Calculated properties

Compound	Symmetry	System	Functional	Result	experimental value
Ti-Rh-Pd compound Ti3Rh2Pd	P4/mmm	-	vdW-DF-cx	electronic density of states near the Fermi level (within about 0.2 eV) 1.248 states/eV per atom; near-EF spin polarization 4.21 %; largest single-site spin moment (m_max) 0.283 Bohr magnetons	-
calcium gallium nitride Ca3GaN	Pm-3m	-	GGA-PBEsol	electronic density of states near the Fermi level (within about 0.2 eV) 0.736 states/eV per atom; modulus of rigidity (Hill average) 38.69 GPa; Young's modulus (Voigt–Reuss–Hill average) 93.84 GPa; second-order elastic constant C11 103.6 GPa; second-order elastic constant C12 29.89 GPa; second-order elastic constant C44 39.96 GPa	-
Pt-In compound PtIn4	Pm-3m	constrained to the CoIn4 lattice	rev-vdW-DF2	electronic density of states near the Fermi level (within about 0.2 eV) 0.455 states/eV per atom	-
Cu-Pd-In compound CuPd2In	Fm-3m	constrained to the HfPd2In lattice	HSE	electronic density of states near the Fermi level (within about 0.2 eV) 0.353 states/eV per atom; average Fermi velocity 9.571 10⁵ m/s	-
In3Sc2Os	P4/mmm	-	vdW-DF3-opt1	electronic density of states near the Fermi level (within about 0.2 eV) 0.514 states/eV per atom	-
Nb-Au compound NbAu2	P6/mmm	-	PBEsol+SOC	electronic density of states near the Fermi level (within about 0.2 eV) 0.322 states/eV per atom; average Fermi velocity 6.037 10⁵ m/s	-
lanthanum cobalt indium boride LaCo2In2B	P4/mmm	-	AM05	electronic density of states near the Fermi level (within about 0.2 eV) 0.612 states/eV per atom; near-EF spin polarization 19.07 %; largest single-site spin moment (m_max) 0.711 Bohr magnetons	-
L12 MnNi3	Pm-3m	+1.6% biaxial strain in the (001) plane, other dimensions held	optB88-vdW	electronic density of states near the Fermi level (within about 0.2 eV) 1.062 states/eV per atom; average Fermi velocity 2.521 10⁵ m/s; near-EF spin polarization -0.47 %; largest single-site spin moment (m_max) 3.248 Bohr magnetons; energy relative to the unstrained structure 6.518 meV/atom; mean biaxial stress (tension positive) 5.647 GPa	unstrained MnNi3 (Pm-3m): ordered moment 3.18 μB (for Mn, ordered alloy, average Mn moment)
scandium titanium silicide ScTiSi	P4/nmm	-	HSE	electronic density of states near the Fermi level (within about 0.2 eV) 0.542 states/eV per atom	-
Nb-Au compound NbAu3	P4/mmm	-	AM05	electronic density of states near the Fermi level (within about 0.2 eV) 0.578 states/eV per atom; average Fermi velocity 5.930 10⁵ m/s	-
Ca-Au-Li compound CaAuLi	Imm2	-	GGA-PBEsol	electronic density of states near the Fermi level (within about 0.2 eV) 0.478 states/eV per atom	-
Y-Zr-Ni compound YZr2Ni2	I4/mmm	constrained to the YTa2Ni2 lattice	optB86b-vdW	electronic density of states near the Fermi level (within about 0.2 eV) 1.232 states/eV per atom	-